DFT results

Task: estimate the DFT (PBEsol) result for Be₄Bi₃Cs (P4/mmm).
Answer: bulk modulus 32 GPa

Q: What does DFT (PBEsol) give for CdS₃Se₃Sn₃Zn₂ (Cm)?
A: The conduction-band effective mass is 0.72 m0.